[LDA] tetragonal In2B2PSb3 [No. 115]: average DOS within approximately ±0.4 eV of the Fermi level = 0.136 states/eV per atom
[r2SCAN+rVV10] Mo2Ga2C [P63/mmc], Al substituting for Mo, 8.33% Al: average DOS within approximately ±0.4 eV of the Fermi level = 0.382 states/eV per atom
[r2SCAN] hexagonal AuCr4GeC2 [No. 187], substitutional antimony impurity at the chromium site (site 2 of 2), 1 in 16 (remark: doubtful: the cells may be in different spin or electronic states, so their differences needn't come from the stated change): average DOS within approximately ±0.4 eV of the Fermi level = 0.514 states/eV per atom, net spin magnetisation per cell = 18.8 μ_B
[HSE06] tetragonal SnAuCu [No. 139], substitutional lithium impurity at the gold site, 1 in 10: average DOS within approximately ±0.4 eV of the Fermi level = 0.253 states/eV per atom
[N12] cubic Co4FeNb [No. 216]: average DOS within approximately ±0.4 eV of the Fermi level = 1.383 states/eV per atom, spin polarization near the Fermi level = -54.27 %, largest single-site spin moment (m_max) = 2.526 μ_B
[HISS] trigonal NiPt2PdGe2 [No. 156], substitutional gold impurity at the platinum site (next to 4 Ge, 3 Pd and 3 Pt), 1 in 12: average DOS within approximately ±0.4 eV of the Fermi level = 0.223 states/eV per atom
[HSE06] PtSi2 [Pnnm] (remark: doubtful: the k-mesh, or the interpolation on it, may be too coarse): average DOS within approximately ±0.4 eV of the Fermi level = 0.243 states/eV per atom
[HSE06] rhombohedral ZnRh3La2 [No. 166]: average DOS within approximately ±0.4 eV of the Fermi level = 0.364 states/eV per atom